First-principles data

[harmonic transition-state theory on optB88-vdW//rev-vdW-DF2] elementary step CF2C(O)O* + * → CFC(O)O* + F* on Ru(0001) (remark: the same calculation in rev-vdW-DF2 missed its lab check on barriers): log10 of the forward rate constant in s⁻¹ at 200 °C = 8.7, log10 of the forward rate constant in s⁻¹ at 300 °C = 9.4, log10 of the forward rate constant in s⁻¹ at 400 °C = 9.9, lg(k_rev/s⁻¹) at 300 °C, site-normalised, unit coverages = 5.8
[harmonic transition-state theory on RPBE//rev-vdW-DF2] reaction Ti(CH3)Cl3* + H* → TiCl3* + CH4* on the N/Ti-terminated TiN(100) surface: log10 of the forward rate constant in s⁻¹ at 200 °C, per site at unit coverages = 9.2, log10 of the forward rate constant in s⁻¹ at 300 °C, per site at unit coverages = 9.9, log10 of the forward rate constant in s⁻¹ at 400 °C, per site at unit coverages = 10.3, lg(k_rev/s⁻¹) at 300 °C, site-normalised, unit coverages = 4.6
[harmonic transition-state theory on r2SCAN+rVV10//rev-vdW-DF2] the reaction HfHCl* → HfCl* + H* on Hf/N-terminated HfN(100) (remark: the same calculation in rev-vdW-DF2 missed its lab check on barriers): log10 of the forward rate constant in s⁻¹ at 200 °C = -0.4, log10 of the forward rate constant in s⁻¹ at 300 °C = 2.0, log10 of the forward rate constant in s⁻¹ at 400 °C = 3.7
[harmonic transition-state theory on RPBE//rev-vdW-DF2] H atom transfer from adsorbed MoO(OH) to the Si-terminated Mo3Si(110) surface, leaving MoO2*: log10 of the forward rate constant in s⁻¹ at 200 °C = 3.8, log10 of the forward rate constant in s⁻¹ at 300 °C = 5.4, log10 of the forward rate constant in s⁻¹ at 400 °C = 6.5, lg(k_rev/s⁻¹) at 300 °C, site-normalised, unit coverages = 2.6